First-principles data

1. aluminum nitride (AlN), Ag_Al, charge -2, atom: Al with 4 N at 1.80 to 1.91 Å, 3.1 Å from the defect: r2SCAN ΔSCF (remark: such values missed their lab check, which had only other elements) ΔEB(Al 2p) relative to the perfect crystal -1.20 eV, initial-state contribution to the Al 2p core-level shift relative to the perfect crystal -1.18 eV, core-hole screening component of the aluminum 2p XPS chemical shift vs. the defect-free crystal -0.02 eV
2. α-Al2O3, N_O-N_O pair, charge 0, atom: Al with 4 O at 1.80 to 2.19 Å and 2 N at 1.82 to 1.95 Å, 1.8 Å from the defect: r2SCAN ΔSCF (remark: such values missed their lab check, which had only other elements) ΔEB(Al 2p) relative to the perfect crystal -0.86 eV, initial-state contribution to the Al 2p core-level shift relative to the perfect crystal -0.75 eV, core-hole screening component of the aluminum 2p XPS chemical shift vs. the defect-free crystal -0.11 eV